At the PBEsol + Boltzmann transport with a constant relaxation time level, Zr$_{2}$Zn (I4/mmm) (r2SCAN-relaxed structure) (remark: the same calculation in r2SCAN missed its lab check on Hall coefficients for a constant mean free path; the lattice has imaginary phonons at 295 K in one or more functionals) shows a low-field Hall coefficient R$_{0}$ for H ∥ a at T = 295 K of -1.18 ×10⁻¹⁰ m³/C, a low-field ordinary R$_{H}$ (295 K, H ∥ c) of -1.90 ×10⁻¹⁰ m³/C and an orientationally averaged weak-field ordinary Hall coefficient at 295 K of -1.42 ×10⁻¹⁰ m³/C.
At the r2SCAN+SOC + Boltzmann transport with a constant mean free path level, Ca$_{5}$Au$_{2}$ (C2/c) (relaxed using the r2SCAN functional, b the shortest axis and a the longest) (remark: the same calculation in r2SCAN missed its lab check; the mean Hall coefficient's sign depends on the scattering that is assumed) shows an orientationally averaged weak-field ordinary Hall coefficient at 295 K of -0.190 ×10⁻¹⁰ m³/C.
At the LAK + Boltzmann transport with a constant mean free path level, YNi$_{4}$As$_{2}$ (P4$_{2}$/mnm) (r2SCAN-relaxed structure) (remark: the same calculation in r2SCAN missed its lab check; a component's sign depends on the scattering that is assumed) shows a low-field Hall coefficient R$_{0}$ for H ∥ a at T = 295 K of -1.00 ×10⁻¹⁰ m³/C, a low-field ordinary R$_{H}$ (295 K, H ∥ c) of 3.15 ×10⁻¹⁰ m³/C and an orientationally averaged weak-field ordinary Hall coefficient at 295 K of 0.380 ×10⁻¹⁰ m³/C.
At the HSE06 + Boltzmann transport with a constant relaxation time level, Y$_{2}$Ir$_{3}$Ge$_{5}$ (Ibam) (r²SCAN geometry, c < a < b setting) (remark: the same calculation in r2SCAN missed its lab check on Hall coefficients for a constant mean free path) shows a low-field Hall coefficient R$_{0}$ for H ∥ a at T = 295 K of 2.62 ×10⁻¹⁰ m³/C, an ordinary Hall coefficient R$_{0}$ at 295 K in a weak field parallel to b (negative for electron-like carriers) of -0.664 ×10⁻¹⁰ m³/C, a low-field ordinary R$_{H}$ (295 K, H ∥ c) of 14.3 ×10⁻¹⁰ m³/C and an orientationally averaged weak-field ordinary Hall coefficient at 295 K of 5.43 ×10⁻¹⁰ m³/C.
At the r2SCAN + Boltzmann transport with a constant relaxation time level, Y$_{5}$Pt$_{3}$ (P6$_{3}$/mcm) (r2SCAN-relaxed structure) (remark: this method missed its lab check on Hall coefficients for a constant mean free path; the mean Hall coefficient's sign depends on the scattering that is assumed; so anisotropic that a polycrystal's value can lie far from the mean) shows a low-field Hall coefficient R$_{0}$ for H ∥ a at T = 295 K of 1.08 ×10⁻¹⁰ m³/C, a low-field ordinary R$_{H}$ (295 K, H ∥ c) of -2.96 ×10⁻¹⁰ m³/C and an orientationally averaged weak-field ordinary Hall coefficient at 295 K of -0.265 ×10⁻¹⁰ m³/C.
According to r2SCAN + Boltzmann transport with a constant relaxation time, Ru$_{2}$NbAl (Fm$\bar{3}$m) (r2SCAN-relaxed structure) (remark: this method missed its lab check on Hall coefficients for a constant mean free path; its Fermi surface is small, so slight doping could change this greatly; it has a gap, or nearly one, in some functional, so may be no metal) has a weak-field ordinary Hall coefficient at 295 K of -45.4 ×10⁻¹⁰ m³/C.
According to r2SCAN + Boltzmann transport with electron-phonon scattering, rock-salt ScAs (Fm-3m) (remark: this method missed its lab check on Hall coefficients for a constant mean free path; may not be converged) has a weak-field ordinary Hall coefficient at 295 K of 0.631 ×10⁻¹⁰ m³/C and a phonon-limited μ$_{H}$(295 K) of 3.5 cm² V⁻¹ s⁻¹.
At the HSE06 + Boltzmann transport with a constant mean free path level, Ca3Ag2Al7 (R-3m) (r2SCAN structure) (remark: the same calculation in r2SCAN missed its lab check; the mean Hall coefficient's sign depends on the scattering that is assumed) shows a low-field Hall coefficient R$_{0}$ for H ∥ a at T = 295 K of -0.388 ×10⁻¹⁰ m³/C, a low-field ordinary R$_{H}$ (295 K, H ∥ c) of 1.22 ×10⁻¹⁰ m³/C and an orientationally averaged weak-field ordinary Hall coefficient at 295 K of 0.149 ×10⁻¹⁰ m³/C.
At the PBEsol + Boltzmann transport with a constant mean free path level, NiBi$_{2}$ (C2/m) (relaxed using the r2SCAN functional, b the shortest axis and a the longest) (remark: the same calculation in r2SCAN missed its lab check; the mean Hall coefficient's sign depends on the scattering that is assumed) shows an orientationally averaged weak-field ordinary Hall coefficient at 295 K of -1.63 ×10⁻¹⁰ m³/C.
According to r2SCAN + Boltzmann transport with a constant mean free path, iridium ditelluride (C2/m) (relaxed using the r2SCAN functional, b the shortest axis and a the longest) (remark: this method missed its lab check; so anisotropic that a polycrystal's value can lie far from the mean) has an orientationally averaged weak-field ordinary Hall coefficient at 295 K of -3.42 ×10⁻¹⁰ m³/C.
According to r2SCAN + Boltzmann transport with a constant mean free path, ThSi2-type yttrium disilicide (r2SCAN-relaxed structure) (remark: this method missed its lab check) has a low-field Hall coefficient R$_{0}$ for H ∥ a at T = 295 K of -0.847 ×10⁻¹⁰ m³/C, a low-field ordinary R$_{H}$ (295 K, H ∥ c) of -4.61 ×10⁻¹⁰ m³/C and an orientationally averaged weak-field ordinary Hall coefficient at 295 K of -2.10 ×10⁻¹⁰ m³/C.
According to r2SCAN + Boltzmann transport with a constant relaxation time, ZrAl3-type Pd$_{3}$Tl (I4/mmm) (r2SCAN-relaxed structure) (remark: this method missed its lab check on Hall coefficients for a constant mean free path) has a low-field Hall coefficient R$_{0}$ for H ∥ a at T = 295 K of 15.0 ×10⁻¹⁰ m³/C, a low-field ordinary R$_{H}$ (295 K, H ∥ c) of -3.07 ×10⁻¹⁰ m³/C and an orientationally averaged weak-field ordinary Hall coefficient at 295 K of 8.97 ×10⁻¹⁰ m³/C.